In4AgPd3Ba2 (space group C222), neutral Ba vacancy, calculated in a cell of 30 atoms by v2-sregTM => density of states within about 0.4 eV of the Fermi level 0.566 states/eV per atom
Al3Co (space group P42/mnm), (100) facet, t_film = 9.3 Å by DFT-r2SCAN => density of states within about 0.2 eV of the Fermi level 0.483 states/eV per atom
Y2ScN3 (space group Cmc21), neutral Cu interstitial, 36-atom cell, from the pure elements by DFT-HSE06 (remark: doubtful: it includes the strain energy of another functional's geometry) => defect formation energy 3.0 eV
Ga4AuSr2Ge3 (space group P-4m2), neutral Xe interstitial, 40-atom simulation cell, with respect to the elemental phases by DFT-PBEsol (remark: doubtful) => defect formation energy 5.4 eV